Calculated properties

According to r2SCAN, germanium (Ge) in #227 (shear plane (001), shear direction [110], remaining stresses zero) has a length of the most stretched Ge–Ge bond at 31.5% shear strain of 2.677 angstrom.